DFT results

tetragonal CMo$_{2}$Si$_{2}$Sr [P4/mmm, tetragonal] by LDA → density of electronic states g(E) within roughly 0.4 eV on either side of the Fermi level 0.490 states/eV per atom
Sc4BiSe3 [Pmmm], neutral H interstitial, 32-atom cell by LDA → density of electronic states g(E) within roughly 0.4 eV on either side of the Fermi level 0.587 states/eV per atom
(100) tetragonal HfN$_{2}$OZr surface [I4mm, tetragonal], 8.0 Å film by LDA → E$_{vac}$ − E$_{CBM}$ 2.83 eV
Cu2Ru3O8 [C2/m], (100) surface, 14.1 Å film by GGA-PBEsol → density of electronic states g(E) within roughly 0.2 eV on either side of the Fermi level 0.652 states/eV per atom, DOS spin polarization near E$_{F}$ -26.00 %, maximum local spin moment 0.773 μB
cubic Ta$_{6}$TiW [Pm$\bar{3}$, cubic], substitutional Hf impurity at the Ti site (HfTi), 1 in 4 by HSEsol → density of electronic states g(E) within roughly 0.4 eV on either side of the Fermi level 0.642 states/eV per atom
trigonal CMo$_{2}$NTa$_{2}$ [P$\bar{3}$m1, trigonal], substitutional B impurity at the C site (BC), 1 in 4 by r²SCAN → lattice parameter along the a axis 3.106 Å, cell parameter along the c axis 9.436 Å, mean distance between the dopant and its 6 nearest neighbours 2.201 Å, atomic volume change ΔΩ/Ω$_{0}$ 0.622 %
Ti5Ta3N4 [P4mm] by r2SCAN+SOC → density of electronic states g(E) within roughly 0.4 eV on either side of the Fermi level 0.635 states/eV per atom
tetragonal AlMg$_{4}$Pt$_{5}$ [P4/mmm, tetragonal], substitutional Zn impurity at the Al site (ZnAl), 1 in 4 by r²SCAN → substitution energy E$_{sub}$ 0.93 eV
MoSe$_{8}$Ti$_{2}$Zr, ultrathin sheet by r2SCAN+D3(BJ)-ATM → density of electronic states g(E) within roughly 0.4 eV on either side of the Fermi level 0.271 states/eV per atom, DOS spin polarization near E$_{F}$ 53.61 %, maximum local spin moment 1.640 μB
rhombohedral Cd$_{3}$HgS$_{2}$Se$_{2}$ [R3m, rhombohedral] by N12 → computed bandgap 0.34 eV
orthorhombic Au$_{3}$CuIn [Pmmn, orthorhombic] by HSE → density of electronic states g(E) within roughly 0.2 eV on either side of the Fermi level 0.282 states/eV per atom
triclinic ClIRb [P$\bar{1}$, triclinic] by r²SCAN → computed E$_{g}$ (direct) 2.281 eV
Cu2CdGeSeS3 [Cm] by HSE (remark: doubtful: it includes the strain energy of another functional's geometry) → energy of mixing ΔE$_{mix}$ (reference states: Cu$_{2}$CdGeSe$_{4}$ and Cu$_{2}$CdGeS$_{4}$, both in space group I$\bar{4}$2m) 4.046 meV per atom
tetragonal CaCu$_{4}$Zn$_{2}$ [I4/mmm, tetragonal] by WC (remark: doubtful: it includes the strain energy of another functional's geometry) → formation energy per atom -0.13 eV per atom
tetragonal Ag$_{7}$Al [P4/mmm, tetragonal], neutral Ag-site vacancy (VAg) (site 3 of 4), 32-atom cell, Ag-rich by GGA-PBEsol → formation enthalpy 0.96 eV
(001) tetragonal Ba$_{9}$Ga$_{4}$ surface [I4/m, tetragonal], 8.4 Å film by HISS (remark: doubtful: it includes the strain energy of another functional's geometry) → γ$_{surf}$ 0.36 J m⁻²